Au2 Li1 O4 Pd1 (C2/m, monoclinic) was studied in r2SCAN, where its shear modulus G equals 41 GPa and its Young's modulus E equals 112 GPa.
the (10-11) Ga1 Ni1 Zr1 surface (P-62m, hexagonal) was studied in RPA, on RPBE's structures, where its adsorption energy of CO in the random phase approximation equals -2.46 eV.
Be8 Re1 S16 Zn7 (P1, triclinic) was studied in r2SCAN, where its average volume per atom equals 17.0 Å3/atom.
GdZrNi2As2 (P-3m1) was studied in r2SCAN, where its highest magnetic moment on any atom equals 7.11 μB, its saturation magnetisation μ_0M_s equals 0.83 T, its absolute spin polarisation at the Fermi level equals 1 % and its energy gain of the FM state over the most stable alternative spin configuration equals 9 meV per magnetic atom.